bare (110) face of tungsten, reaction HfCl4 → HfCl3* + Cl* at a full inhibitor layer of pentanenitrile (bound by BuCN → C5H8N* + ½ H2; 2.7 per nm²), 1.48 nm² surface unit cell by r²SCAN+rVV10 => Bader charge on the reacting W atom in the transition state 0.04 e, Bader charge on the reacting Hf atom in the transition state 2.40 e, Bader charge on the reacting Cl atom in the transition state -0.68 e
Co(iPr-amd) adsorbed on Al/Co-terminated CoAl(110), iPr-amd: N,N'-diisopropylacetamidinate by RPBE//rev-vdW-DF2 (remark: the same calculation in rev-vdW-DF2 missed its lab check; the program warned about an electronic state) => formation energy referenced to solid Co and gas-phase CH$_4$, NH$_3$ and H$_2$ 9.27 eV
second intermediate in the aqueous cleavage of the Si-Si bond of SiH2(OH)-SiH3 (a cluster model of silicon) by OH⁻, 3 further explicit waters, etchant at 1 mol/L, associative path; at this point: with the bond broken and a new group on the center by B3LYP-D4/C-PCM => Si–Si distance to the leaving group 4.115 angstrom
hexamethyldisiloxane adsorbed on α-cristobalite SiO2(101) with 4.9 single silanols per nm², not dissociated, surface concentration 0.61E14 cm-2 by RPBE-D3//r²SCAN+rVV10 (remark: the same calculation in r2SCAN+rVV10 missed its lab check) => adsorption energy (negative if bound) -0.80 eV
amorphous In-Ga-Zn-O (In:Ga:Zn = 4:2:3), Ga atom (bonded to 4 O; 3.45 Å from the defect) at an O vacancy holding one H (charge -1; as H on metal; the missing O was bonded to 2 In and 1 Zn; nearest metals In at 1.7 Å, In at 2.1 Å, Zn at 2.1 Å, In at 3.4 Å and In at 3.5 Å) by DFT (r2SCAN) (remark: not checked against measurements; a learned potential made the glass; metals trap two of the electrons, and in HSE06 such forms are almost never as stable as charge +1; without the cell's charged background, about 0.2 eV higher per unit of positive charge; with the core hole its sign may differ) => Ga 1s binding energy shift without final-state effects, relative to the Ga average in the defect-free film -0.46 eV, initial-state Ga 1s core-level shift (CLS) from the same atom's binding energy in the pristine structure 0.16 eV
TaBr$_4$* → TaBr$_3$* + Br* on the Al-terminated Al$_3$Ta(110) surface by harmonic transition-state theory on rev-vdW-DF2 (remark: this method missed its lab check on barriers) => log10(k$_f$/s⁻¹) at 200 °C 9.2, log10(k$_f$/s⁻¹) at 300 °C 9.8, log10(k$_f$/s⁻¹) at 400 °C 10.3, base-10 logarithm of the per-site reverse rate constant in s⁻¹ at 300 °C and unit coverages 8.3
Co (P63/mmc), free-standing 0.4 nm thick (0001) film, 2 atomic layers by r²SCAN on rescaled PBEsol geometries => DOS at E$_F$ 0.688 states/(eV atom)
surface reaction CHC(ads) → CH(ads) + C(ads) on Ni-terminated δ-Ni$_2$Si(100) (indexed with b < a < c) by RPBE//rev-vdW-DF2 => E$_a$ from the adsorbed reactant 2.00 eV
cubic Nb (Im$\bar{3}$m), freestanding 0.65-nm-diameter nanowire oriented along the [100] direction, periodic cell containing 6 atoms by PBEsol on rescaled r²SCAN geometries (remark: not checked against measurements) => per-atom excess energy E$_{exc}$ vs. bulk (0 K) 1.675 eV atom⁻¹, excess energy per unit nominal surface area at 0 K 2.43 J/m^2
*MoO$_2$Cl$_2$ + *Al → *MoO$_2$Cl + *AlCl on Mo(110) by rev-vdW-DF2 (remark: this method puts whole depositions too far uphill) => reaction energy at infinite separation of the adsorbed species -0.02 eV
gas-phase dissociative ionization e⁻ + AlPhCl → AlCl⁺ + Ph + 2 e⁻ by CCSD(T)//ωB97X-D3(BJ) (remark: not checked against measurements) => thermochemical onset at 0 K 11.15 eV
3C-SiC (F-43m), As on C's site, in the growth that favours it most, with chemical potentials relative to the elements of -0.09 eV for As and -0.43 eV for C by r²SCAN with HSE06 band edges (remark: not converged with the cell's size; not checked against measurements) => formation energy E$_f$ of the defect with charge +1 for a Fermi level at the top of the valence band 1.18 eV, energy of defect formation with the Fermi level at the gap centre 2.29 eV
coherent epitaxial Ag film on Pt(111) by rev-vdW-DF2 (remark: the same calculation in r2SCAN+rVV10 missed its lab check on wetting) => wetting energy per atom for monolayer 1 (relative to unstrained bulk metal, negative if wetting is favorable) -0.31 eV, ΔE per atom for adding monolayer 2 from unstrained bulk metal -0.03 eV, ΔE per atom for adding monolayer 3 from unstrained bulk metal 0.04 eV, Δγ for the first monolayer, bulk-metal reference -0.74 J/m^2, −E$_{ads}$ per atom for the first monolayer, relative to free atoms (positive = bound) 3.08 eV, energy of the substrate-capped first monolayer relative to the uncapped overlayer, per film atom 0.12 eV
α-Al$_2$O$_3$ (R$\bar{3}$c), hydrogen-on-oxygen substitution ($\mathrm{H_{O}}$) by hybrid DFT (HSE06) => d$_{min}$(H–Al), q = +1 1.91 angstrom, off-center distance of the H dopant, charge state +1 0.11 angstrom, d$_{min}$(H–Al), q = -1 1.63 angstrom, off-center distance of the H dopant, charge state -1 1.78 angstrom
amorphous Ga-Zn-O with Ga:Zn = 5:1, O atom (bonded to 3 Ga; 2.70 Å from the defect) at an O vacancy holding one H (charge +1; as H on metal; the missing O was bonded to 3 Ga; nearest metals Ga at 1.8 Å, Ga at 2.0 Å, Ga at 2.0 Å, Zn at 3.2 Å and Ga at 3.4 Å) by LAK on r²SCAN geometries (remark: such values missed their lab check; a learned potential made the glass; includes a lasting rearrangement of the glass) => ¹⁷O quadrupolar coupling constant C_Q 6.25 MHz
adlayer of acac on Si-terminated CoSi2(111), 1.49 nm² cell, acac: acetylacetonate by r²SCAN+rVV10//rev-vdW-DF2 (remark: not checked against measurements) => mean energy of formation per adspecies at a surface density of 0.7 nm⁻², relative to CH$_4$(g), H$_2$O(g) and H$_2$(g) 4.71 eV, mean energy of formation per adspecies at a surface density of 1.3 nm⁻², relative to CH$_4$(g), H$_2$O(g) and H$_2$(g) 4.74 eV, mean energy of formation per adspecies at a surface density of 2.0 nm⁻², relative to CH$_4$(g), H$_2$O(g) and H$_2$(g) 4.84 eV, mean energy of formation per adspecies at a surface density of 2.7 nm⁻², relative to CH$_4$(g), H$_2$O(g) and H$_2$(g) 4.79 eV, mean energy of formation per adspecies at a surface density of 3.4 nm⁻², relative to CH$_4$(g), H$_2$O(g) and H$_2$(g) 5.07 eV
fully H-covered Si(111) surface (one terminal H per first-layer Si), band of the Si-H stretch of SiH bonded to three Si (the lower in wavenumber of 2 such; one mode per cell) at the reacting site after the step Si-H* + SiMe3(NMe2) → Si-SiMe3* + HNMe2, 1.2 nm² supercell by r²SCAN+rVV10 (remark: the product may have lower forms) => avg. bond length (stretching bonds) 1.497 angstrom, longitudinal Cartesian force constant between the bonded atoms 15.6 eV/Å²
tetragonal (P42/nmc) HfO2 with Ca on 3.12% of the cation sites and compensating vacancies on 1.56% of the O sites, clamped to the polar phase's (111) plane at -2% biaxial strain, in its own lowest orientation, one quasi-random Hf31CaO63 cell by r²SCAN+rVV10 (remark: the tetragonal cell is distorted, and is tetragonal only on average) => Ca effective coordination number 6.5, mean bond length of calcium atoms 2.328 angstrom, Hf effective coordination number 6.3, mean bond length of hafnium atoms 2.120 angstrom, O effective coordination number 3.2, mean bond length of oxygen atoms 2.126 angstrom
gas-phase dissociative ionization e⁻ + Hf(OMe)3(SMe) → Hf(OMe)3⁺ + SMe + 2 e⁻ by r²SCAN-D4//ωB97X-D3(BJ) (remark: not checked against measurements) => thermochemical onset at 0 K 9.75 eV
amorphous HfO2 with 6.7 OH per nm², C atom (bonded to 2 H, C and Al; one of 3 alike) of intact adsorbed AlEt3, coverage 0.84 per nm² by HSE06 ΔSCF on r²SCAN+rVV10 geometries (remark: not checked against measurements; one small patch, and a learned potential made the glass) => C 1s CLS (ref. C bonded to 2 H, C and Al in AlEt3 gas) -1.90 eV
AlN(10$\bar{1}$0)-supported Pd_4 cluster (bare support), most stable three-dimensional or standing geometry by r²SCAN+rVV10 => shortest Pd-Pd distance in the cluster 2.50 angstrom, shortest interatomic distance to N in the surface 2.15 angstrom, total Bader charge of the cluster -0.67 e, Hirshfeld-partitioned net spin moment on the supported cluster 1.7 μ_B, adhesion energy relative to the free cluster frozen in its supported geometry (positive = bound) 6.61 eV
O vacancy with 2 N in place of 2 O beside it near the interface of amorphous Al$_2$O$_3$ on amorphous InGaZnO$_4$, 6.4 Å into the a-InGaZnO$_4$ from interface 1 by DFT (r2SCAN) (remark: one site in one model; shallow levels aren't counted; includes a wider rearrangement of the stack) => most stable defect charge state with the Fermi energy at the amorphous InGaZnO$_4$ valence-band edge 4 e, stable charge state with the Fermi level at the conduction band minimum of a-InGaZnO$_4$ 0.00 e
cubic Al$_3$Sc (Pm$\bar{3}$m), silver diffusion via vacancies, substitutional on the Al site, paired with V_Al by DFT (r2SCAN) (remark: this method missed its lab check) => activation energy for diffusion with a frozen-in vacancy concentration 1.17 eV
Si dangling bond (backed by three Si) with added SH near the interface of HfO2 on Si(001), 0.6 Å into the silicon from its upper (001) interface with HfO$_2$ (interface 1) by DFT (r2SCAN) (remark: one site in one model; the site was built around H, so may be tight; a lower structure may be missing; not checked against measurements) => E$_B$ vs. free SH radical, positive if bound, constant charge 0 2.26 eV, binding energy (positive if bound) relative to a free SH radical (Fermi level at the VBM of Si) 2.26 eV, binding energy (positive if bound) relative to a free SH radical (Fermi level at mid-gap of Si) 2.26 eV, binding energy (positive if bound) relative to a free SH radical (Fermi level at the CBM of Si) 2.13 eV